Calculated properties

## ZrNbN$_{2}$ (space group Pmma)
DFT (PBEsol) results
density of states within about 0.4 eV of the Fermi energy: 0.396 states/eV per atom

## AlCl3 (space group C2/m, #12)
r2SCAN+D3(BJ) results
m$_{e}$*: 0.96 m₀

## Cd (space group I4/mmm), (101) surface, 13.9 Å film
r2SCAN meta-GGA results
surface energy σ: 0.73 J m-2
experiment: Cd (phase not stated): mean surface energy 0.67 J/m² (573 K)

## Ga$_{2}$AlP$_{3}$(11$\bar{2}$0) surface (space group P3m1), 7.7 Å thin film
PBE+SOC results
ionization potential (IP): 5.52 eV

## AlN, (0001) film, about 15 Å thick
DFT (PBE) results
unit-cell parameter a: 3.316 Å
average nearest-neighbor distance ⟨d$_{NN}$⟩: 1.915 Å
geometric thickness (center to center of the outermost atoms): 12.63 Å

## NiPtAs$_{4}$ (space group P2$_{1}$/c)
r2SCAN meta-GGA results
density of states within about 0.4 eV of the Fermi energy: 0.155 states/eV per atom

## HgSiN2 (space group P3m1), (11-20) surface, 6.3 Å film
DFT (PBE) results
remark: doubtful: the cells may differ in a second way, such as a distortion that only some of them made, so their differences needn't come from the stated change
average nearest-neighbor distance ⟨d$_{NN}$⟩: 1.846 Å
separation of the film's two opposite outermost atomic planes: 6.501 Å
minimum distance between any two atoms: 1.755 Å

## ZnAl (space group R-3m), In substituting for Al, 1 in 16
WC results
density of states within about 0.4 eV of the Fermi energy: 0.319 states/eV per atom

## NaAuO$_{2}$(100) surface (space group C2/m), 6.0 Å thin film
PBE+D4 results
calculated direct gap E$_{g}$,dir: 1.431 eV

## CrPb2O5 (space group C2/m), neutral Cr-on-Pb antisite (5-fold site), 32-atom cell, from the pure elements
r2SCAN meta-GGA results
ΔE$_{f}$: -0.86 eV

## NiAs-type PtSn(10$\bar{1}$0) surface, 3.6 Å thin film
DFT (PBEsol) results
density of states within about 0.2 eV of the Fermi energy: 0.514 states/eV per atom

## berndtite (SnS$_{2}$) (space group P$\bar{3}$m1), 2D sheet, 2-layer slab
HSE06@PBE results
ionization potential (IP): 7.28 eV
experiment: SnS2 (P-3m1): ionisation energy 6.54 eV

## ordered Ga$_{0.5}$Al$_{0.5}$As$_{0.5}$Sb$_{0.5}$ (space group Pm)
DFT (PBE) results
mean Ga–neighbor distance (4 nearest neighbors): 2.599 Å

## tetragonal BaO$_{2}$(001) surface (space group I4/mmm), 3.5 Å thin film
HSE06@PBE results
calculated direct gap E$_{g}$,dir: 4.622 eV

## OsFe$_{2}$NiB$_{4}$ (space group Pm)
PET-OMat-S (machine-learned potential) results
bulk modulus B: 255 GPa

## ZrSSe (space group P3m1), neutral S antisite on the Se site (site 2 of 3), 36-atom simulation cell, with respect to the elemental phases
r2SCAN+rVV10 results
remark: doubtful: it includes the strain energy of another functional's geometry
ΔE$_{f}$: -0.45 eV

## InGaTe2 (space group R-3m), (11-20) surface, 4.3 Å film
DFT (PBEsol) results
surface energy σ: 0.27 J m-2

## Mg$_{6}$S$_{5}$Se (space group P3m1), Sb at the Se position, 1 of 4 replaced
DFT (PBEsol) results
unit-cell parameter a: 4.028 Å
c lattice constant: 19.94 Å
average nearest-neighbor distance at the 4-coordinate dopant site: 2.726 Å
relative variation of the volume per atom: 1.004 %

## NbWMo2S8 (space group P3m1), neutral Mo vacancy (site 2 of 2), 36-atom cell
DFT-LDA results
density of states within about 0.4 eV of the Fermi energy: 0.432 states/eV per atom

## ordered PbSn$_{0.5}$Ge$_{0.5}$S$_{2}$ (space group Pm)
HSE06@PBE results
calculated direct gap E$_{g}$,dir: 1.606 eV

## zinc-blende InP(110) surface, 10.4 Å thin film
Vashishta (force field) results
surface energy σ: 0.60 J m-2
experiment: surface energy 0.86 J/m² ((110) face, fracture surface energy)

## Pd$_{2}$InSb(100) surface (space group Pmma), 10.5 Å thin film
DFT (PBE) results
work function φ: 4.35 eV

## TaMoSe$_{4}$ (space group P$\bar{3}$m1), Bi at the Se position (site 1 of 4), 4.17% Bi-doped
rev-vdW-DF2 results
unit-cell parameter a: 3.357 Å
c lattice constant: 26.38 Å
average nearest-neighbor distance at the 3-coordinate dopant site: 3.039 Å
relative variation of the volume per atom: 0.649 %

## Li$_{2}$AgSn(110) surface (space group Fm$\bar{3}$m), 6.7 Å thin film
DFT-LDA results
work function φ: 4.12 eV